We ran optB86b-vdW on CHf₃N₄V₂ (P3m1, No. 156) and found that its N(E) within ~0.2 eV of EF is 0.640 states/eV per atom, its spin polarization ratio near the Fermi energy is -9.85 % and its highest spin moment of any atom is 0.269 μB.
We ran HISS+SOC on ZrZn2Ga (Fm-3m) and found that its N(E) within ~0.2 eV of EF is 0.514 states/eV per atom and its Fermi velocity averaged over the Fermi surface is 7.039 10⁵ m/s.
We ran MS-PBEl on manganese disilicide (P6₄22, No. 181) and found that its N(E) within ~0.2 eV of EF is 0.295 states/eV per atom, its spin polarization ratio near the Fermi energy is 100 % and its highest spin moment of any atom is 1.130 μB.
We ran LDA (VWN) on AuSb (P6₃/mmc, No. 194) and found that its N(E) within ~0.2 eV of EF is 0.401 states/eV per atom and its Fermi velocity averaged over the Fermi surface is 8.509 10⁵ m/s.
When Ga₃PSb₂ (P3m1, No. 156) is calculated with HSE, the N(E) within ~0.2 eV of EF is 0.016 states/eV per atom.
When Ca2ZnAuN (P4/mmm) is calculated with HSE, the N(E) within ~0.2 eV of EF is 0.470 states/eV per atom, the shear modulus (VRH average) is 35.42 GPa, the E_VRH is 89.98 GPa, the C11 is 115.5 GPa, the C12 is 27.42 GPa and the C13 is 45.26 GPa.
When RuTa₂Zr (P4mm, No. 99) is calculated with r²SCAN, the N(E) within ~0.2 eV of EF is 0.667 states/eV per atom, the Fermi velocity averaged over the Fermi surface is 5.351 10⁵ m/s, the Drude plasma energy ħω_p averaged over directions is 5.597 eV, the unscreened plasma energy in the basal plane is 6.208 eV, the Drude plasma frequency for light polarized along c is 4.111 eV and the product of resistivity and electron mean free path, averaged over directions is 9.255 10⁻¹⁶ Ω m².
We ran r²SCAN on Ti4AgAl3 (Pmmm) and found that its N(E) within ~0.2 eV of EF is 0.910 states/eV per atom.